First-principles data

Crystal	Symmetry	Functional	Theoretical lowest direct bandgap [eV]
BN₂Sc	P3m1	GW (G₀W₀@PBE)	3.090
lanthanum yttrium aluminum selenide LaYAl₂Se₆	R32	vdW-DF-cx	0.731